DFT results

Task: estimate the DFT-LDA result for CuClI in #2 (P-1 ordering, 62% unlike pairs).
Answer: average DOS within approximately ±0.4 eV of the Fermi level 0.574 states/eV per atom

Q: What does r2SCAN meta-GGA give for Ti4Co2CuIn4 in P2/m?
A: The average DOS within approximately ±0.4 eV of the Fermi level is 0.659 states/eV per atom.

Task: estimate the HISS result for ReWS2Te2 in #8 (external pressure of 6 GPa) (remark: doubtful: the result may owe much to the strain of another method's geometry).
Answer: average DOS within approximately ±0.4 eV of the Fermi level 0.106 states/eV per atom

Task: estimate the r2SCAN+SOC result for In4Au9 in #215.
Answer: average DOS within approximately ±0.4 eV of the Fermi level 0.208 states/eV per atom